- AgCuAl (space group Fmmm): r²SCAN D_calc 7.145 g/cc, mean NN distance 2.559 Å, lattice parameter along the a axis 5.023 Å, cell length b 8.043 Å, c 9.130 Å, mean bond length between the Ag site and its 13 nearest neighbours 2.929 Å
- Ba4Zn2As3P (space group Cm): HSE06 D_calc 5.140 g/cc, mean NN distance 2.831 Å, lattice parameter along the a axis 15.01 Å, cell length b 6.541 Å, c 6.895 Å, lattice angle β of the conventional cell 116.7 deg
- BaIr2Sb2 (space group I4/mmm): PBEsol D_calc 10.54 g/cc, mean NN distance 2.785 Å, lattice parameter along the a axis 4.211 Å, c 13.60 Å, mean bond length between the Ir site and its 4 nearest neighbours 2.602 Å
- TiRhCoNi (space group Pmmm): r²SCAN D_calc 8.907 g/cc, mean NN distance 2.594 Å, mean nearest-neighbour (NN) distance of cobalt for a coordination number of 12 2.606 Å, mean nearest-neighbour (NN) distance of nickel for a coordination number of 12 2.606 Å